First-principles data

formula	case	method	remark	result
bare Mo(110) slab	surface Mo atom (bonded to H and 10 Mo; level with the adsorbate-free surface's top heavy atom; one of 3 alike) beside the adsorbed product of the step OH* → O* + H* (earlier: OH is adsorbed alone), θ = 0.89 nm⁻²	r2SCAN+rVV10	the product may have lower forms	bond length d(Mo-H) 2.03 Å; min. Mo-Mo bond distance 2.64 Å; largest bonded Mo–Mo distance 3.17 Å
amorphous indium-zinc oxide (1:1 In:Zn)	In atom (bonded to 6 O at 2.12 to 2.37 Å), sample 2, generated by quenching, no defect introduced	r2SCAN with semicore states	such values missed their lab check, which had only other elements; a learned potential made the glass	¹¹⁵In C_Q -167 MHz